With r²SCAN, we obtain for As substituting for Si at the Σ5 (310)[001] symmetric tilt grain boundary in diamond-cubic Si (substituting on the most compressed Si site, charge +1, one solute atom per 0.94 nm²) (remark: not checked against measurements; no finite-size charge correction) a segregation energy from a substitutional site in bulk Si (negative if bound) of -0.07 eV.